Simulation summary

| formula | space group | case | method | remark | stabilisation energy of the self-trapped state [eV] |
|---|---|---|---|---|---|
| Cu2TiSe3 | C2/m | small electron polaron | r²SCAN | no self-trapped carrier was found | 0.00 |